{"formula": "P-4m2 phase of InAlP2 in which tin substitutes for 12.5% of the aluminum atoms (1.4×10²¹ dopants per cm³)", "case": "ordered alloy, periodic array of neutral dopants, at the undoped r2SCAN lattice, no spin-orbit coupling", "xc": "TASK on r2SCAN geometries", "remark": "not checked against measurements; its carriers are neither clearly free nor bound", "share of the conduction band edge on Sn [%]": 5.2, "spin splitting of the conduction band edge (minority minus majority) [eV]": 0.044}